{"formula": "Y2HS2", "sg": "No. 129", "xc": "r2SCAN+rVV10, for the best-conducting or the mean polarisation", "photon energy at which the interband ε2 reaches 1 for the best-conducting or the mean polarization [eV]": 0.55, "lowest plasmon resonance energy (max-conductivity or avg. polarization) [eV]": 1.96}
{"formula": "lithium nickel oxide", "sg": "No. 14", "xc": "r2SCAN+U", "total magnetic moment per atom [μ_B/atom]": 0.25}